Q: What does PET-MAD-S 1.6 (machine-learned potential) give for RaMg2S2O [Immm]?
A: The bulk modulus is 72 GPa.

Q: What does HSEsol give for Mo4WRu3 [I4/mmm]?
A: The computed band gap is 0.00 eV.

Q: What does r2SCAN give for Ba3Sc2S6 [No. 139]?
A: The formation energy is -2.37 eV per atom.

Task: estimate the PBEsol result for Mg6SeS5 [P-62m].
Answer: bulk modulus 75 GPa